Calculated properties

Compound & Space group & System & Theory & Calculated band gap [eV] \\
\hline
trigonal ZnCdSeTe & #156 & - & HSE06@PBE & 1.57 \\
Zn3SSeTe & Cm & - & revPBE & 1.08 \\
monoclinic Nb$_{2}$VTaC$_{2}$N$_{2}$ & #6 & (2,2) superlattice & PBEsol & 0.00 \\
SnPtS2SeTe & Pm & 1 + 1 superlattice & LDA (VWN) & 0.00 \\